Simulation summary

## orthorhombic LiNdTi2O6 (space group No. 26)
DD-r2SCANH results
remark: 4f levels left out
calculated band gap: 5.3 eV

## Ti16H (space group P-3m1), no spin
r2SCAN meta-GGA results
calculated band gap: 0.0 eV

## triclinic K9Ta10O30 (space group No. 2)
r2SCAN meta-GGA results
volume: 13 Å³/atom

## TaRuPd2 (space group P4/mmm), (221) surface
r2SCAN meta-GGA results
surface energy: 2.4 J/m2

## rhombohedral CdIn2Ga2P4Se (space group No. 160)
r2SCAN+rVV10 results
shear modulus: 33 GPa
Young's modulus: 87 GPa

## MgHgS2 (space group P-4m2)
r2SCAN+rVV10 results
energy of formation: -0.9 eV/atom

## defect chalcopyrite cadmium gallium telluride(101)
r2SCAN+rVV10 results
remark: may be polar
surface energy: 0.5 J/m2

## tetragonal SrZnIn2Sn (space group No. 107)
r2SCAN+rVV10 results
calculated band gap: 0.0 eV